DFT results

Formula, Space group, System, Theory, Result, lab value
H3 Li1 Mn2 O6, #8, -, DFT-r2SCAN, formation energy per atom -1.7 eV/atom, -
Sc2Ni6Be11, R-3m, -, DFT-r2SCAN, crystallographic density Dx 4.68 g/cm^3; atomization energy per atom 4.39 eV/atom; density of states at the Fermi level 0.459 per eV per atom, -
F6 Li1 Ni1 Rh1, #102, -, DFT-PBE, largest local moment 1.62 μ_B; saturation magnetic polarisation Js 0.00 T; energy of the lowest non-ferromagnetic order relative to the ferromagnetic state -3 meV per magnetic atom, -
P1 Th8 U1, #139, -, DFT-r2SCAN, crystallographic density Dx 11.03 g/cm^3; formation energy with respect to competing phases 264 meV per atom; atomization energy per atom 5.72 eV/atom; density of states at the Fermi level 1.17 per eV per atom, -
Lu1 O3 Ti1, #161, -, DFT-r2SCAN, largest local moment 0.62 μ_B; saturation magnetic polarisation Js 0.00 T; energy of the lowest non-ferromagnetic order relative to the ferromagnetic state -4 meV per magnetic atom, -
mercuric bromide, #136, -, DFT-r2SCAN, crystallographic density Dx 5.86 g/cm^3; formation energy with respect to competing phases 27 meV per atom; atomization energy per atom 1.58 eV/atom, "HgBr2 (Cmc21): cohesive energy 1.57 eV per atom (heats of formation); HgBr2 (rhombic, Cmc21): density 6.05 g/cm³"
La(OH)3·5H2O, #8, compare: mixture, DFT-PBEsol, volume V from the PBE functional revised for solids (PBEsol) 9.17 Å3/atom; E_form at the PBEsol level -1.401 eV/atom, -
SnAs4Te4, P-3m1, -, r2SCAN+rVV10, formation energy per atom 0.0 eV/atom, -
Ce1 Fe3 Rh12, #166, -, DFT-r2SCAN, magnetic moment per atom 0.0 μ_B/atom, -
Ba1 H6 Pt1, #166, -, r2SCAN+rVV10, V/N 12 Å3/atom, -
Bi3 Ce2 Li2, #166, -, DFT-PBE, formation energy per atom -0.7 eV/atom, -
Eu4 Ni1 Pt3, #25, -, DFT-r2SCAN, largest local moment 6.75 μ_B; saturation magnetic polarisation Js 1.67 T; absolute spin polarisation at the Fermi level 85 %, -
B4 Ti1 Zr1, #55, -, DFT-r2SCAN, magnetic moment per atom 0.0 μ_B/atom, -
monoclinic lanthanum nickel manganite, -, transition: Curie, DFT-r2SCAN, local magnetic moment ratio m_disordered/m_ordered 97 %; pressure of the spin-disordered paramagnetic state relative to the magnetically ordered state -0.1 GPa, -
In1 Pb1 Ti6, #123, -, DFT-r2SCAN, rigidity modulus 59 GPa; Young's modulus of elasticity 149 GPa, -
Li4Fe3MoO8, R3m, -, DFT-HSE06, calculated band-gap energy 1.9 eV, -